Q: What does LAK on r2SCAN geometries give for an In atom (bonded to 5 O; 3.59 Å from the defect) at interstitial H (charge +1; as a hydroxyl; nearest metals In at 2.6 Å, In at 2.7 Å, In at 2.7 Å, Ga at 2.8 Å and In at 3.0 Å) in In-Ga-Zn oxide (amorphous, 3:2:1 metal atomic ratio) (remark: such values missed their lab check, which had only other elements; a learned potential made the glass)?
A: The quadrupole coupling C_Q of ¹¹⁵In is -180 MHz.

Q: What does HSE06 on r2SCAN geometries give for an In atom (bonded to 5 O; 3.65 Å from the defect) at an O vacancy holding two H (charge +2; as one H on metal and a hydroxyl; the missing O was bonded to 2 In and 2 Zn; nearest metals Zn at 1.8 Å, In at 2.4 Å, In at 2.4 Å, Zn at 2.8 Å and Zn at 3.6 Å) in amorphous In-Zn oxide (In:Zn = 1:5) (remark: such values missed their lab check, which had only other elements; a learned potential made the glass)?
A: The quadrupole coupling C_Q of ¹¹⁵In is 341 MHz.

Task: estimate the r²SCAN result for an In atom (bonded to 6 O; 3.51 Å from the defect) at an O vacancy (charge +2; the missing O was bonded to 2 In and 1 Ga; nearest metals In at 2.5 Å, Ga at 2.6 Å, In at 2.6 Å, In at 3.2 Å and In at 3.5 Å) in In-Ga-Zn oxide (amorphous, 4:1:1 metal atomic ratio) (remark: such values missed their lab check, which had only other elements; a learned potential made the glass).
Answer: quadrupole coupling C_Q of ¹¹⁵In 94 MHz and field-gradient asymmetry η 0.13

Q: What does r²SCAN give for an In atom (with a share of the trapped electrons; neighbours O at 2.15, 2.17 and 2.23 Å; nearest metal In at 2.86 Å; 3.82 Å from the defect) at interstitial H (charge -1; as a hydroxyl; nearest metals Ga at 2.5 Å, Ga at 2.6 Å, Ga at 2.8 Å, Ga at 3.0 Å and Ga at 3.2 Å) in amorphous In-Ga mixed oxide with a molar In-to-Ga ratio of 1:5 (remark: such values missed their lab check, which had only other elements; a learned potential made the glass; metals trap two of the electrons, and in HSE06 such forms are almost never as stable as charge +1; includes a lasting rearrangement of the glass)?
A: The quadrupole coupling C_Q of ¹¹⁵In is -291 MHz and the field-gradient asymmetry η is 0.85.

Task: estimate the r²SCAN result for an In atom (bonded to 5 O at 2.05 to 2.32 Å) in amorphous In-Zn mixed oxide with a molar In-to-Zn ratio of 2:1 (no defects, quench #4) (remark: such values missed their lab check, which had only other elements; a learned potential made the glass).
Answer: quadrupole coupling C_Q of ¹¹⁵In 321 MHz and field-gradient asymmetry η 0.68

Q: What does r²SCAN give for an In atom (bonded to 7 O; to 6 O without the defect; 2.71 Å from the defect) at an O vacancy holding two H (charge +2; as one H on metal and a hydroxyl; the missing O was bonded to 2 In and 2 Ga; nearest metals Ga at 1.9 Å, In at 2.2 Å, In at 2.3 Å, Ga at 3.3 Å and Ga at 3.5 Å) in amorphous In-Ga mixed oxide with a molar In-to-Ga ratio of 2:1 (remark: such values missed their lab check, which had only other elements; a learned potential made the glass)?
A: The quadrupole coupling C_Q of ¹¹⁵In is 159 MHz and the field-gradient asymmetry η is 0.89.

Task: estimate the r²SCAN result for an In atom (with a share of the trapped electrons; neighbours O at 2.15, 2.18, 2.22 and 2.24 Å; nearest metal Zn at 2.84 Å; 1.71 Å from the defect) at an O vacancy (charge 0; the missing O was bonded to 1 In, 1 Ga and 2 Zn; nearest metals Zn at 1.7 Å, In at 1.7 Å, Zn at 1.8 Å, Ga at 2.4 Å and Ga at 3.6 Å) in In-Ga-Zn oxide (amorphous, 1:4:1 metal atomic ratio) (remark: such values missed their lab check, which had only other elements; a learned potential made the glass).
Answer: quadrupole coupling C_Q of ¹¹⁵In 159 MHz and field-gradient asymmetry η 0.47

Q: What does r²SCAN give for an In atom (bonded to 6 O; 2.35 Å from the defect) at an O vacancy (charge +2; the missing O was bonded to 3 In and 1 Ga; nearest metals Ga at 2.0 Å, In at 2.3 Å, In at 2.4 Å, In at 2.9 Å and In at 3.5 Å) in amorphous In-Ga-Zn oxide (In:Ga:Zn = 10:1:1) (remark: such values missed their lab check, which had only other elements; a learned potential made the glass; includes a lasting rearrangement of the glass; the sign means little, as η is near 1)?
A: The quadrupole coupling C_Q of ¹¹⁵In is -249 MHz and the field-gradient asymmetry η is 0.93.

Q: What does HSE06 on r2SCAN geometries give for an In atom (bonded to 5 O and 1 H; to 5 O without the defect; 2.08 Å from the defect) at an O vacancy with one H 3.4 Å away (charge -1; as H on metal; the missing O was bonded to 3 In and 1 Zn; the metals nearest to the vacant site are Zn at 1.6 Å, In at 1.9 Å, In at 1.9 Å, In at 2.8 Å and In at 3.4 Å) in amorphous In-Zn mixed oxide with a molar In-to-Zn ratio of 1:1 (remark: such values missed their lab check, which had only other elements; a learned potential made the glass; it may ionize in a larger cell; metals trap two of the electrons, and in HSE06 such forms are almost never as stable as charge +1)?
A: The quadrupole coupling C_Q of ¹¹⁵In is -158 MHz.

Q: What does HSE06 on r2SCAN geometries give for an In atom (bonded to 5 O; 3.91 Å from the defect) at interstitial H (charge -1; as H on metal; nearest metals Zn at 1.6 Å, In at 1.8 Å, Zn at 2.3 Å, Zn at 3.3 Å and In at 3.4 Å) in amorphous In-Zn oxide (In:Zn = 1:2) (remark: such values missed their lab check, which had only other elements; a learned potential made the glass; usually not the lowest form at this charge)?
A: The quadrupole coupling C_Q of ¹¹⁵In is 225 MHz.

Task: estimate the LAK on r2SCAN geometries result for an In atom (bonded to 5 O; 3.28 Å from the defect) at an O vacancy (charge 0; the missing O was bonded to 2 In, 1 Ga and 1 Zn; nearest metals Zn at 1.7 Å, In at 2.1 Å, In at 2.1 Å, Ga at 2.5 Å and In at 3.3 Å) in amorphous In-Ga-Zn oxide (In:Ga:Zn = 1:2:1) (remark: such values missed their lab check, which had only other elements; a learned potential made the glass).
Answer: quadrupole coupling C_Q of ¹¹⁵In -108 MHz

Q: What does r²SCAN give for an In atom (bonded to 6 O at 2.12 to 2.36 Å) (the lower in coupling of 2 such) in amorphous In-Ga mixed oxide with a molar In-to-Ga ratio of 3:1 (no defects, quench #6) (remark: such values missed their lab check, which had only other elements; a learned potential made the glass)?
A: The quadrupole coupling C_Q of ¹¹⁵In is -152 MHz and the field-gradient asymmetry η is 0.69.

Q: What does LAK on r2SCAN geometries give for an In atom (bonded to 5 O; to 7 O without the defect; 3.70 Å from the defect) at an O vacancy (charge +2; the missing O was bonded to 1 In, 2 Ga and 1 Zn; nearest metals In at 2.0 Å, Ga at 2.0 Å, Zn at 2.2 Å, Ga at 2.4 Å and Ga at 3.4 Å) in amorphous In-Ga-Zn oxide (In:Ga:Zn = 2:3:1) (remark: such values missed their lab check, which had only other elements; a learned potential made the glass; includes a lasting rearrangement of the glass)?
A: The quadrupole coupling C_Q of ¹¹⁵In is -158 MHz.

Task: estimate the r²SCAN result for an In atom (bonded to 5 O at 2.07 to 2.23 Å) in amorphous In-Ga mixed oxide with a molar In-to-Ga ratio of 1:2 (no defects, quench #4) (remark: such values missed their lab check, which had only other elements; a learned potential made the glass).
Answer: quadrupole coupling C_Q of ¹¹⁵In -206 MHz and field-gradient asymmetry η 0.79

Task: estimate the r²SCAN result for an In atom (bonded to 5 O; 2.80 Å from the defect) at an O vacancy (charge +2; the missing O was bonded to 3 In and 1 Ga; nearest metals In at 2.3 Å, Ga at 2.4 Å, In at 2.6 Å, In at 2.8 Å and In at 3.8 Å) in amorphous In-Ga mixed oxide with a molar In-to-Ga ratio of 1:1 (remark: such values missed their lab check, which had only other elements; a learned potential made the glass; the sign means little, as η is near 1).
Answer: quadrupole coupling C_Q of ¹¹⁵In 444 MHz and field-gradient asymmetry η 0.97

Task: estimate the r²SCAN result for an In atom (bonded to 6 O; 3.16 Å from the defect) at interstitial H (charge -1; as H on metal; nearest metals Ga at 1.6 Å, Zn at 1.8 Å, Ga at 3.1 Å, In at 3.2 Å and Ga at 3.3 Å) in In-Ga-Zn oxide (amorphous, 1:3:2 metal atomic ratio) (remark: such values missed their lab check, which had only other elements; a learned potential made the glass; usually not the lowest form at this charge).
Answer: quadrupole coupling C_Q of ¹¹⁵In -352 MHz and field-gradient asymmetry η 0.40